Computed values

Compound; Method; Remark; Result
Pnma TiSi(110)/Fm-3m Au(110), coincidence cell 2; r2SCAN+rVV10; -; "work of separation per unit area 2.85 J m-2; smallest cross-interface atomic separation 2.36 Å; work function of TiSi minus that of Au -0.959 eV"
Ti/CdS(000-1); DFT (r2SCAN); -; specific interfacial energy -2.77 J m-2
P4/mmm MnAl(101)/Cmc21 Al4CO4(010); r2SCAN+rVV10; -; "smallest cross-interface atomic separation 1.86 Å; interface dipole (ID) 0.242 eV"
Fm-3m TiN(100)/Fm-3m CsF(100); r2SCAN+rVV10; this method failed a lab check: work of separation; work of separation per unit area 0.511 J m-2